Calculated properties

| Formula | Symmetry | Functional | Remark | Formation energy from the elements [eV/atom] | lab value |
|---|---|---|---|---|---|
| TaIrAl | I4mm | SOGGA | - | -0.60 | - |
| SrLaPt2P2 | P-3m1 | vdW-DF3-opt2 | - | -1.28 | - |
| BaCuZn2 | R3m | HSE06 hybrid DFT | - | -0.17 | - |
| TiAuZnSi | Pmmm | SG4 | - | -0.43 | - |
| SrYF5 | P-1 | rVV10 | doubtful: it includes the strain energy of another functional's geometry | -4.05 | - |
| Au2PdCuIn2 | P-4m2 | HSE06 hybrid DFT | - | -0.19 | - |
| ordered Zn0.5Cd0.5Sb2 | Pc | PBEsol+D3(BJ) | doubtful: it includes the strain energy of another functional's geometry | 0.16 | - |
| Mg2Pt5Cu | I4/mmm | PET-OMAD-S (machine-learned potential) | - | -0.55 | - |
| MnCrAlB2 | C2/m | HSE06 hybrid DFT | - | -0.01 | - |
| Sc2SnS4 | C2/m | r2SCAN+SOC | - | -1.67 | - |
| FrYO2 | P63/mmc | HSE06 hybrid DFT | - | -2.61 | - |
| In4AlPAs4 | Imm2 | PET-OMat-S (machine-learned potential) | - | -0.28 | - |
| La4Zr4BiPb3 | I4mm | DFT (PBEsol) | - | -0.47 | - |
| GaGeSb | P-3m1 | r2SCAN+SOC | - | -0.07 | - |
| Sr2Ni2In3Sn3 | C2 | DFT (PBEsol) | - | -0.43 | - |
| AuCu2Sn | P3m1 | r2SCAN meta-GGA | - | 0.27 | - |
| MoWTi2Si4 | Pmm2 | HSE06 hybrid DFT | doubtful: it includes the strain energy of another functional's geometry | -0.32 | - |
| Be2Nb | P6/mmm | r2SCAN meta-GGA | - | -0.21 | Be2Nb (Fd-3m): formation enthalpy = -61.09 kJ/mol (298.15 K) |
| Ta2W3Ge | R-3m | MACE-MPA-0 (machine-learned potential) | - | 0.03 | - |
| ZnAlAsS | R3m | PET-OMAD-S (machine-learned potential) | - | -0.63 | - |
| Tl2ZnF4 | I4/mmm | DFT (PBEsol) | - | -1.97 | - |
| WSnO4 | Cmmm | HSE06 hybrid DFT | - | -1.56 | WSnO4 (phase not stated): formation enthalpy = -1163 kJ/mol (298 K) |
| FrK3Cl4 | Cmmm | PET-MAD-S 1.6 (machine-learned potential) | - | -2.19 | - |
| Pd3Cu2AuIn6 | R-3 | DFT (PBEsol) | - | -0.24 | - |
| ordered P2Se0.5S0.5 | P-1 | rVV10 | - | -0.03 | - |
| Zr2WSi6 | C222 | HSE06 hybrid DFT | - | -0.48 | - |
| Fe2Co3Ge | P-3m1 | vdW-DF-cx | doubtful: it includes the strain energy of another functional's geometry | -0.10 | - |
| ZrSeH2 | R3m | AM05 | - | -0.83 | - |
| Mg2Cd4ZnSe7 | R3m | vdW-DF-C09 | doubtful: it includes the strain energy of another functional's geometry | -0.76 | - |
| W3TiSe4Te4 | Pmm2 | rVV10 | - | -0.32 | - |
| PdAuIn2 | Fm-3m | DFT (PBEsol) | - | -0.30 | - |
| chalcopyrite-type zinc silicon diphosphide | - | DFT-LDA | doubtful: it includes the strain energy of another functional's geometry | -0.32 | formation enthalpy = -123.9 kJ/mol |